Calculated properties

Q: What does HSE06 give for substitutional P on the N site (PN) in aluminium nitride (charge +3, spin 1/2, about C1 symmetry, nucleus: Al with 3 N at 1.83 to 1.85 Å and 1 P at 2.51 Å, 2.51 Å from the atom with the most spin) (remark: a lower, rearranged state exists; the isotropic part lacks core polarization)?
A: The smallest-magnitude principal component of A(²⁷Al) is 10.7 MHz, the intermediate-magnitude principal value of the ²⁷Al hyperfine tensor is -11.1 MHz and the principal ²⁷Al hyperfine coupling of largest magnitude is -11.6 MHz.

Q: What does r2SCAN-D4//PBE0-D3(BJ) give for the gas-phase reaction SeMe(NiPr2) → SeMe + NiPr2 (remark: not checked against measurements)?
A: The bond dissociation enthalpy, ΔH_298 is 171.1 kJ mol⁻¹.

Q: What does r²SCAN give for Na on Mg's site in MgO (space group Fm-3m) (in its lowest form at each charge) (remark: not checked against measurements)?
A: The one third of the trace of the isotropic elastic dipole tensor, Tr(P)/3, in the -1 charge state with the Fermi energy at the valence-band edge (positive if the defect expands the lattice) is 5.5 eV.

Task: estimate the B3LYP-D4/C-PCM with no outer waters result for [Pd(C₅H₇O₂)(H₂O)₂]⁺(aq) (square planar, singlet, ligand bound by 2 carbonyl O; ligand, in any protonation state: acetylacetonate) (remark: a structure keeps a stray imaginary mode).
Answer: maximum harmonic vibrational wavenumber 3785 cm^-1

Task: estimate the rev-vdW-DF2 result for H atom transfer from adsorbed COH to the Si-terminated Mo₅Si₃(110) surface, leaving CO*.
Answer: dTS(O-H), breaking bond 1.36 Å, absolute value of the transition-state imaginary frequency, frozen slab 1538 cm^-1, net atomic Bader charges summed over the adsorbate in the transition state -0.67 e and change in forward activation energy on including zero-point energy -0.19 eV

Task: estimate the r²SCAN result for a Ga atom (bonded to 4 O; to 5 O without the defect; 2.29 Å from the defect) at an O vacancy (charge +2; the missing O was bonded to 1 In, 1 Ga and 1 Zn; nearest metals Zn at 2.0 Å, Ga at 2.3 Å, In at 2.5 Å, Ga at 3.1 Å and Ga at 3.3 Å) in amorphous form of InGaZnO₄ (remark: not checked against measurements; a learned potential made the glass; without the cell's charged background, about 0.2 eV higher per unit of positive charge; with the core hole its sign may differ).
Answer: initial-state ΔBE(Ga 1s) vs. the Ga mean in the defect-free film 0.34 eV and Ga 1s BE shift (initial state only, same atom, defective minus pristine) 0.51 eV

Task: estimate the r²SCAN result for an O atom (bonded to 4 In; 3.57 Å from the defect) at an O vacancy (charge +2; the missing O was bonded to 3 In; nearest metals In at 2.1 Å, In at 2.5 Å, In at 3.3 Å, In at 3.4 Å and In at 3.5 Å) in amorphous In2O3 (remark: not checked against measurements; a learned potential made the glass; includes a lasting rearrangement of the glass; without the cell's charged background, about 0.2 eV higher per unit of positive charge; with the core hole its sign may differ).
Answer: initial-state ΔBE(O 1s) vs. the O mean in the defect-free film 0.35 eV and O 1s BE shift (initial state only, same atom, defective minus pristine) 0.04 eV

Task: estimate the RPBE//r2SCAN+rVV10 result for the etch step (*Ge)2(*GeH)GeF + HF(g) + NH3(g) → (*Ge)(*GeH)GeF2 + *GeH + NH3(g) (HF breaking the Ge-Ge back bond, with NH3 as the proton's relay) on Ge(100)-2×1 with the dangling bond of every dimer atom saturated by one H (1.28 nm² slab model) (remark: not checked against measurements).
Answer: pre-reaction coadsorption energy of the two molecules (negative values indicate binding) -0.37 eV, ΣE(isolated products) − ΣE(isolated reactants) 0.41 eV, reaction energy from separated reactants to adsorbed products 0.55 eV and desorption energy of the gas-phase product -0.14 eV

Task: estimate the HSE06//r2SCAN+rVV10 result for hydroxyl-terminated monoclinic-phase ZrO₂(1̄11) carrying 4.5 bridging OH groups per nm², after 0.8 OH groups per nm² were each replaced by one Cl (A = 1.33 nm² per surface cell).
Answer: vacuum-referenced VBM of the slab's upper half -7.41 eV and LUMO level of the upper half of the slab relative to vacuum -2.04 eV

Task: estimate the rev-vdW-DF2//r2SCAN+rVV10 result for the reaction Al(OCH3)3* + 3 H* (on O) → Al vacancy holding 3 H + Al(OCH3)3(g) at a top Al atom (originally bonded to 3 O) on bare α-Al2O3(0001) (1.37 nm² cell) (remark: not checked against measurements).
Answer: desorption energy of the etching product 5.82 eV

Q: What does ωB97M-V/SMD//B3LYP-D4 give for the aqueous Si(OH)₂F-OSi(OH)₃ + OH⁻ reaction (Si–O cleavage, SiO₂ cluster model) (associative attack at 1 molar etchant, with 4 more water molecules included explicitly) (remark: this method missed its lab check)?
A: The electronic energy of the pre-reaction complex with respect to the separated reactants is -130.2 kJ mol⁻¹, the electronic energy of the first transition state (Si–O bond formation with hydrogen transfer) with respect to the isolated reactants is -92.2 kJ mol⁻¹, the electronic energy change on forming the intermediate adduct from the isolated reactants is -133.2 kJ mol⁻¹, the electronic energy of TS2 (Si-O bond cleavage) relative to the separated reactants is -94.8 kJ mol⁻¹ and the electronic energy change from the isolated reactants to the product complex is -111.7 kJ mol⁻¹.

Q: What does r²SCAN give for w-AlN with 6.25% O on the anion sublattice and 2.08% compensating vacancies on the cation sublattice (epitaxial (0001) film, in-plane biaxial strain of +1%, Al₄₇N₄₅O₃ supercell) (remark: the same calculation in r2SCAN+rVV10 missed its lab check)?
A: The ion-clamped dielectric constant perpendicular to c is 4.10 and the extraordinary component of the high-frequency dielectric tensor, E ∥ c is 4.25.

Q: What does r2SCAN+rVV10 give for Sc-doped wurtzite AlN with Sc on 33.3% of cation sites, filling adjacent (0001) planes one after another (fully relaxed Al₃₂Sc₁₆N₄₈ supercell)?
A: The a-axis length is 3.231 Å and the lattice parameter c is 5.140 Å.

Q: What does r²SCAN give for an O atom (bonded to 3 In and 1 Zn; 3.67 Å from the defect) at interstitial H (charge +1; as a hydroxyl; nearest metals Zn at 2.3 Å, In at 2.6 Å, In at 2.7 Å, In at 2.8 Å and In at 2.9 Å) in amorphous In-Ga-Zn-O (In:Ga:Zn = 5:1:3) (remark: not checked against measurements; a learned potential made the glass; without the cell's charged background, about 0.2 eV higher per unit of positive charge; with the core hole its sign may differ)?
A: The initial-state ΔBE(O 1s) vs. the O mean in the defect-free film is -0.20 eV and the O 1s BE shift (initial state only, same atom, defective minus pristine) is -0.12 eV.

Task: estimate the LDA result for wurtzite ZnO with Mg on 16.7% of the cation sites ((0001) film at -2% biaxial strain, one quasi-random Zn40Mg8O48 cell) (remark: the same calculation in r2SCAN+rVV10 missed its lab check).
Answer: ion-clamped dielectric constant perpendicular to c 4.40 and extraordinary component of the high-frequency dielectric tensor, E ∥ c 4.56

Q: What does ωB97M-V/SMD//B3LYP-D4 give for the first transition state in the aqueous cleavage of the Si-O bond of Si(OH)3-OHf(OH)3 (a cluster model of a silicate of Hf) by acid hydrolysis with H3O⁺ (3 further explicit waters, etchant at 1 mol/L, associative path; at this point: Si-O forms)?
A: The Si(central)–O(leaving) Wiberg index is 0.62, the IAO partial charge of the central Si is 1.91 e, the partial charge on the leaving oxygen from intrinsic atomic orbital analysis is -0.83 e and the bond order (Wiberg) of the nascent Si–O bond is 0.25.

Task: estimate the CCSD(T)//PBE0-D3(BJ) result for the gas-phase reaction Mg(OSiMe3)2 → Mg(OSiMe3) + OSiMe3 (remark: not checked against measurements).
Answer: bond dissociation enthalpy, ΔH_298 491.3 kJ mol⁻¹

Task: estimate the r2SCAN+rVV10 result for the reaction RuO4 → RuO3* + O* at a full inhibitor layer of HCOOH (bound by HCOOH → CHO2* + ½ H2; 5.6 per nm²) on clean TiN(100) surface (slab cell with a surface area of 1.78 nm²) (remark: not checked against measurements; a product has no bond to the surface, and might desorb).
Answer: energy of the adsorbed products relative to the separated reactants -0.28 eV

Q: What does B2GP-PLYP-D3(BJ)//ωB97X-D3(BJ) give for the gas-phase dissociative electron attachment e⁻ + InMe2(nBu) → InMe(nBu) + CH3⁻ (remark: not checked against measurements)?
A: The 0 K thermochemical limit for the reaction is 2.70 eV.

Task: estimate the HSE06 result for substitutional Ag on the Ga site (AgGa) in gallium mononitride (net charge -2 e).
Answer: on-site force constant of Ag along the softest direction 6.1 eV/Å², on-site force constant of Ag along the intermediate principal axis 6.1 eV/Å² and maximum principal value of the onsite force-constant tensor Φii of the silver atom 7.6 eV/Å²

Task: estimate the B3LYP-D4/C-PCM result for the silicon nitride wet-etch step in which aqueous HF with HCl breaks the Si-N bond of the model cluster Si(NH₂)₃-N(SiH₃)₂ (1 M pre-complexed etchant, +3 explicit H2O, associative route) (remark: this method missed its lab check; probably overstates the barrier, as another protonated group would leave first; ωB97M-V's Si-N barriers are far below those from measured etch rates).
Answer: G(top) − G(bottom) at 25 °C for the two points that set the ωB97M-V barrier 79.1 kJ mol⁻¹

Task: estimate the LDA on PBEsol geometries result for randomly distributed substitutional Si on Mo sites in dimolybdenum nitride (space group I4₁/amd) (12.0 defects per 100 lattice sites, i.e. 18% of the Mo sublattice) (remark: the perfect host distorts too; even the perfect host changes shape in PBEsol, so it may not keep this structure; a cell changed shape, which a film might not allow).
Answer: Fermi-level DOS per atom 0.50 states/(eV atom)

Task: estimate the ωB97M-V//ωB97X-D3(BJ) result for the gas-phase dissociation SiF3(Me-amd)⁻ → SiF3 + Me-amd⁻ (Me-amd: N,N'-dimethylacetamidinato) (remark: not checked against measurements; the ion is at best metastable; a dipole-bound anion wouldn't show in this basis).
Answer: D(0 K) 3.03 eV

Q: What does optB88-vdW//rev-vdW-DF2 give for the reaction Zr(CH3NCH2)* → Zr* + CH3NCH2* on Si-terminated ZrSi2(021) (axes c < a < b) (remark: the same calculation in rev-vdW-DF2 missed its lab check)?
A: The activation barrier relative to the adsorbed reactant is 1.14 eV.